Simulation summary

compound  space group  system  method  remark  result  measured
monoclinic OsSbTe (110)  P2_1/c  8.9-Å-thick slab  LDA  -  theoretical bandgap 0.00 eV  -
monoclinic Au3CuIn (001)  P2_1/c  8.3-Å-thick slab  LDA  -  workfunction 4.81 eV  -
Rb2SeBr4  I4/mmm  I substituting for Br, 1 in 16  LDA  doubtful: it includes the strain energy of another functional's geometry  energy of substitution 0.42 eV  -
MnTa2F12  P-1  sheet, 2 layers  HSEsol  -  E_vac − E_VBM 9.03 eV  -
rhombohedral Zr2AlC (11-20)  R-3m  4.9-Å-thick slab  r²SCAN+SOC  doubtful: it includes the strain energy of another functional's geometry  E_surf 2.22 J/m2  -
hexagonal MgCuP (11-20)  P6_3mc  5.9-Å-thick slab  r²SCAN+rVV10  doubtful: the cells may differ in a second way, such as a distortion that only some of them made, so their differences needn't come from the stated change  EA 3.36 eV  -
monoclinic HfSe3  P2_1/m  Cr on the Hf site, site fraction 1/8  r²SCAN+rVV10  -  energy of substitution 3.55 eV  -
rocksalt GaN  Fm-3m  Al on the Ga site, x_Al = 3.7%  HISS  -  theoretical maximum gap around the Fermi energy 2.789 eV; theoretical energy gap between occupied and unoccupied states 2.789 eV  undoped GaN (P63mc): band gap = 3.36 eV (300 K, direct)